DFT results

bismuth indate (BiInO3) [#33]
functional: DFT-r2SCAN
compression modulus: 105 GPa

CaAl2Si2-type BaCd2As2 [#164]
functional: DFT-r2SCAN
compression modulus: 50 GPa

CdBe3Te4 [#215]
functional: DFT-r2SCAN
compression modulus: 53 GPa

NaGd2Se3 [#12]
functional: DFT-r2SCAN
compression modulus: 56 GPa

Rb2CeO3 [#12]
functional: DFT-r2SCAN
compression modulus: 65 GPa

Cr6O11 [#2]
functional: r²SCAN+U
compression modulus: 222 GPa

K3PS4 [Pnma]
functional: DFT-r2SCAN
compression modulus: 19 GPa

Bi2OSe2 [#129]
functional: r²SCAN+rVV10
compression modulus: 65 GPa

HfTi2Ge [#63]
functional: DFT-r2SCAN
compression modulus: 130 GPa

Zn3MnSe4 [#215]
functional: DFT-r2SCAN
compression modulus: 62 GPa

KHgSb [#194]
functional: r²SCAN+rVV10
compression modulus: 26 GPa

Y2Co3 [#64]
functional: r²SCAN+rVV10
compression modulus: 93 GPa

Na5InS4 [#11]
functional: r²SCAN+rVV10
compression modulus: 29 GPa

Y3Cu2 [#65]
functional: r²SCAN+rVV10
compression modulus: 60 GPa

Ti2CuSb3 [#115]
functional: DFT-PBEsol
compression modulus: 106 GPa

Hf6FeGa2 [#189]
functional: DFT-r2SCAN
compression modulus: 119 GPa